Simulation summary

1. rutile GeO2, vanadium dopant on a germanium site, charge -1, spin 1, about D2h symmetry, nucleus: Ge with 6 O at 1.85 to 1.93 Å, 3.42 Å from the atom with the most spin, mean of 4 alike: HSE06 germanium-73 quadrupole coupling constant (QCC) 11.2 MHz, quadrupole asymmetry parameter 0.56, Voronoi spin population of the atom 0.002 electrons, s contribution to the site's PAW-sphere spin magnetisation 0.002 electrons, PAW-sphere p spin population of the atom 0.001 electrons